crystal, symmetry, system, theory, remark, result
heavily doped SiGe (F-43m) with 1.56% substitution of Si by Sb ([Sb] = 3.7×10²⁰ cm⁻³), -, "ordered alloy, periodic array of neutral dopants, at the undoped r2SCAN lattice, no spin-orbit coupling", HSE06 on r2SCAN geometries, not checked against measurements, εF − εc for rigid undoped-host bands at matched electron concentration 0.155 eV; rigid-band density of states at the Fermi level of the undoped host at the same electron concentration 3.6e+21 per eV per cm³
rhodium aluminide, "Pm-3m, cubic", "freestanding 1.52-nm-diameter nanowire oriented along the [110] direction, 58 atoms per repeat, as Al29Rh29, 300 K, current along the wire, by projection on atomic spheres", r2SCAN, "magnetic here, unlike the bulk, perhaps spuriously; its moments gain little, and may vanish with more k-points; the k-mesh may miscount a channel", G_undercoordinated/G_total (ballistic) 73.0 %
"tetragonal (P42/nmc) HfO2 with La on 6.25% of the cation sites and compensating vacancies on 1.56% of the O sites, with the dopants filling adjacent cation planes in turn, normal to the polar phase's c axis", -, "stress-free, Hf30La2O63 cell", r2SCAN+rVV10, "the tetragonal cell is distorted, and is tetragonal only on average", effective coordination number (ECN) of La 7.9; mean La bond length 2.457 Å; effective coordination number (ECN) of Hf 6.7; mean Hf bond length 2.136 Å; effective coordination number (ECN) of O 3.4; mean O bond length 2.144 Å
perovskite modification of CaHfO3, -, "(110) film at 0% biaxial strain, space group P-1, pseudocubic axes a ≤ b", PBEsol on r2SCAN+rVV10 geometries, not checked against measurements, mean Born dynamical charge of calcium in the a direction 2.37 e; average Born effective charge of Ca along the b axis 2.46 e; site-averaged BEC of Ca along c 2.46 e; mean Born dynamical charge of hafnium in the a direction 5.55 e; average Born effective charge of Hf along the b axis 5.63 e; site-averaged BEC of Hf along c 5.63 e
interstitial C at the Σ3 (112)[1-10] symmetric tilt grain boundary in CsCl-type NiAl, -, one solute atom per 0.80 nm², PBEsol, not checked against measurements, "Rice-Wang change in work of separation per solute atom, solute at its most stable site on either fracture surface (negative if embrittling) -0.29 eV"
excess W atom in non-crystalline Ta50Si20N30, -, "relaxed from the largest voids, mean over sites", RPBE on r2SCAN geometries, not checked against measurements; a learned potential made the glass; the glass settled further at some sites, E_sol vs. bulk W 0.98 eV
aqueous-phase attack of the OH⁻ ion that cleaves the Si–N bond of Si(NH2)2F-NHSiH3 (a cluster representing silicon nitride), -, "1 further explicit water, etchant at 1 mol/L, associative path", DLPNO-CCSD(T)/CBS//B3LYP-D4 plus ωB97M-V/SMD solvation, "this method missed its lab check; the change with temperature is unreliable; with so few waters the separated reactants lie too high, so the etchant seems too reactive; ωB97M-V's Si-N barriers are far below those from measured etch rates", log10 of the Eyring rate constant per bond (s⁻¹) at 80 °C and 1 M etchant 5.3
corundum-type gallium oxide, -, Mn dopant on a Ga site, r2SCAN with HSE06 band edges, less sure for a partly filled d or f shell; the host's gap may be too narrow; this method missed its lab check, (+/0) donor level above the valence band 3.04 eV; (+/0) donor level below the conduction band 1.60 eV; (0/-) acceptor level above the valence band 3.75 eV; (0/-) acceptor level below the conduction band 0.89 eV